Calculated properties

Calculations on the etch step (*O)2SiF2 + HF(g) + H2O(g) → (*O)SiF3 + *OH + H2O(g) (HF breaking the Si-O back bond, with H2O as the proton's relay; once the site has reacted with 1 HF) on amorphous SiO2 with 1.4 free OH per nm² (at the Si that starts bonded to F at 1.58, F at 1.58, O at 1.59 and O at 1.60 Å, whose 1.60 Å bond breaks, 1.45 nm² cell) with r2SCAN+rVV10 (remark: not checked against measurements; one patch of a glass that a learned potential made; one site of one small amorphous model; the surface is metastable, as it has a lower form) yield a co-adsorption energy of both molecules before reaction (negative if bound) of -1.24 eV, a reaction energy (from the separated reactants to the separated products) of -0.42 eV, a reaction energy (from the separated reactants to the separated products, at the best site found) of -0.57 eV and a reaction energy (from the separated reactants to the adsorbed products, before desorption) of -1.62 eV.
Calculations on the etch step (*N)2SiF2 + HF(g) + HF(g) → (*N)SiF3 + *NH + HF(g) (HF breaking the Si-N back bond, with a second HF as the proton's relay; once the site has reacted with 1 HF; the site also has a dative bond to *NH2) on β-Si3N4(0001) with a mixed termination of 6.0 NH and 6.0 F per nm² (1.50 nm² cell) with r2SCAN+rVV10 (remark: not checked against measurements) yield a co-adsorption energy of both molecules before reaction (negative if bound) of -1.19 eV.